We ran hybrid DFT (HSE06) on a vacancy of Al next to interstitial H in α-Al2O3 [R-3c] (charge -1, spin 1/2, about C1 symmetry, nucleus: Al with 6 O at 1.84 to 1.99 Å, 1.87 Å from the atom with the most spin) (remark: the isotropic part lacks core polarization) and found that its a_iso(²⁷Al) is -19.4 MHz and its ²⁷Al anisotropic hyperfine constant b (A∥ = a + 2b) is 1.30 MHz.

We ran DD-PBE0 on HSE06 geometries on nitrogen-site germanium in aluminium nitride (AlN) (charge +2, spin 3/2, about C3v symmetry, nucleus: Al with 4 N at 1.86 to 2.11 Å, 1 Ge at 2.44 Å and 3 Al at 2.61 Å, 2.44 Å from the atom with the most spin) (remark: the isotropic part lacks core polarization) and found that its a_iso(²⁷Al) is -14.1 MHz and its ²⁷Al anisotropic hyperfine constant b (A∥ = a + 2b) is 2.99 MHz.

We ran PBEsol on HSE06 geometries on silicon-site aluminum in α-quartz silicon(IV) oxide [P3221, no. 154] (charge +1, spin 1, about C2 symmetry, nucleus: Al with 4 O at 1.67 to 1.80 Å, part of the defect, 1.8 Å from the atom with the most spin) (remark: HSE06, which gave the structure, may spread the hole too far; the isotropic part lacks core polarization) and found that its a_iso(²⁷Al) is -16.8 MHz and its ²⁷Al anisotropic hyperfine constant b (A∥ = a + 2b) is -0.17 MHz.